r2SCAN meta-GGA predicts that YPd2Zn2 (P21/m) has a spectral width of the hyperbolic regime of 0.00 eV and an absorptive part ε_2 of the interband dielectric function averaged from 800 to 2500 nm of 36.
r2SCAN+rVV10 gives C14H13BrN2OS (#2) a mean Bader atomic volume of carbon of 9.4 Å3, a mean Bader atomic volume of hydrogen of 6.0 Å3, a mean Bader atomic volume of oxygen of 16.7 Å3, a mean Bader atomic volume of nitrogen of 13.4 Å3, a mean Bader atomic volume of sulfur of 30.8 Å3 and a mean Bader atomic volume of bromine of 37.4 Å3.
r2SCAN+rVV10 shifted to the HSE06 gap predicts that AuYTe2 (#46) has a real part of the refractive index for E ∥ a at 589 nm of 3.04, an index of refraction for b-polarized light (589 nm) of 3.47 and a RI at 589 nm (along c) of 4.49.
r2SCAN meta-GGA gives NbRb2F7 (#15) a valence-band separation E_v1 − E_v2 of 0.00 eV.
r2SCAN+rVV10 predicts that Cd2AgNaCl6 (#15) has a formation energy per atom of -1.4 eV atom⁻¹.
r2SCAN meta-GGA gives SrNiRuB2 (I-4m2) an ε″ (interband, 3 eV) of 9.3 and an ε″ (interband, 5 eV) of 5.1.
r2SCAN+rVV10 gives SnHg2Cl2 (#166) a Cl 3p-band center vs. VBM (occupied states) of -3.97 eV.
r2SCAN meta-GGA gives RuLa4Ge3 (#25) a V_zz(Ru) of -15.2 ×10²¹ V/m², a (V_xx − V_yy)/V_zz at the Ru site of 0.53, a magnitude of the Ru quadrupole coupling constant of 169 MHz and a highest NQR transition frequency for Ru of 48.2 MHz.
r2SCAN meta-GGA gives AlCu2 (#63) an ε″ (interband, 3 eV) of 17 and an ε″ (interband, 5 eV) of 6.0.
r2SCAN meta-GGA gives Sn4AuAg2 (#12) an Ag 4d PDOS at E_F (states/eV/Ag atom) of 0.059, an Au 5d PDOS at E_F (states/eV/Au atom) of 0.11, a Sn 5s PDOS at E_F (states/eV/Sn atom) of 0.10 and a Sn 5p PDOS at E_F (states/eV/Sn atom) of 0.40.
r2SCAN meta-GGA predicts that IrRuNi2 (#8) has a ρλ figure of merit along the worst transport axis of 14.9 ×10⁻¹⁶ Ω m².
r2SCAN meta-GGA gives MnLiS2 (#58) an electron DOS mass m_de of 5.4 m0, a conduction band effective density of states N_c at 300 K of 3.2e+20 cm⁻³, an E(next same-spin CB) − E(lowest CB) of 0.00 eV, a hole effective mass m_p* of 1.0 m0, a hole density-of-states effective mass of 2.8 m0 and a 300 K effective density of valence-band states N_V of 1.2e+20 cm⁻³.
r2SCAN+U predicts that PuTl2LiBr6 (#14) has an energy above hull (E_hull) of 28 meV per atom and a volumetric mass density of 5.83 g/cm³.
r2SCAN meta-GGA predicts that Al2TiSc (#123) has a L* value of 76, a color coordinate a* of -1, a CIELAB b* (+ yellow, − blue) of 1 and a metric chroma C*_ab of 2.
r2SCAN+U predicts that perovskite FeErO3 (remark: 4f levels left out) has an energy above hull (E_hull) of 0.0 meV per atom, a volumetric mass density of 8.14 g/cm³ and a total magnetization excluding 4f moments of 0.00 μB per formula unit. Experimentally, it has a density of 8.069 g/cm³ (single crystal, X-ray density, X-ray diffraction).
r2SCAN meta-GGA predicts that Er3Pt2Ga9 (Immm) has a L* value of 80, a color coordinate a* of 0.00, a CIELAB b* (+ yellow, − blue) of 0.00 and a metric chroma C*_ab of 1.
r2SCAN meta-GGA predicts that TlFr2F4 (#139) has a visible light transmission (VLT) through a 10 nm film of 99 %, a spectral width of the hyperbolic regime of 1.23 eV and an absorptive part ε_2 of the interband dielectric function averaged from 800 to 2500 nm of 0.00.
r2SCAN+U+rVV10 predicts that MoBr4 (Cmc21) has a formation energy per atom of -0.6 eV atom⁻¹. When MoBr4 (phase not stated) is measured, the formation enthalpy is -76.8 kcal/mol (298 K).
r2SCAN meta-GGA gives PtPdB (#43) a plasma energy ħω_p of 4.19 eV, a root-mean-square Fermi velocity of 5.50 ×10⁵ m/s, a ρλ of 16.7 ×10⁻¹⁶ Ω m², a plasma frequency along the direction where it is lowest of 3.36 eV, a maximum plasma frequency of 4.98 eV and an electrical resistivity times electron mean free path (ρ·λ) for transport along the best axis of 12.6 ×10⁻¹⁶ Ω m².
r2SCAN meta-GGA predicts that Au3RhLa6 (#14) has a formation energy per atom of -0.7 eV atom⁻¹.
r2SCAN+rVV10 predicts that PF5 (#87) has a phosphorus 3p occupation number per atom of 0.9, a P 3p-band center vs. VBM (occupied states) of -6.06 eV, a fluorine 2p occupation number per atom of 5.5 and a F 2p-band center vs. VBM (occupied states) of -2.67 eV.
r2SCAN meta-GGA gives GaPtCoTi (#216) a free-carrier plasma energy without interband screening of 1.76 eV, a lowest plasmon energy ħω_pl of 15.03 eV, a threshold photon energy ħω_ib for interband absorption of 0.84 eV, a solar absorptance α_s (opaque) of 50 %, a visible light transmission (VLT) through a 10 nm film of 16 % and an absorptive part ε_2 of the interband dielectric function averaged from 800 to 2500 nm of 12.
r2SCAN meta-GGA predicts that AlTm2Si2 (#71) has an ε″ (interband, 3 eV) of 16 and an ε″ (interband, 5 eV) of 9.9.
r2SCAN meta-GGA predicts that PdRh2Sr6 (#162) has a volume-normalized absorption cross section of a small nanosphere in water (400–700 nm) of 35 μm²/μm³ and a volume-normalized absorption cross section of a small nanosphere in water (700–1350 nm) of 8.1 μm²/μm³.